DFT results

Calculations on a neutral O atom on N's site in clean GaN(10-10) (1.32 nm² cell) with HSE06-D3(BJ)//r²SCAN+rVV10 (remark: r2SCAN+rVV10 missed its lab check; the dopant has lost some of that site's bonds; the reference has a trapped carrier, so it depends on that one's depth) yield a segregation energy from the sixth atomic layer to the third atomic layer (negative if favourable) of -0.71 eV.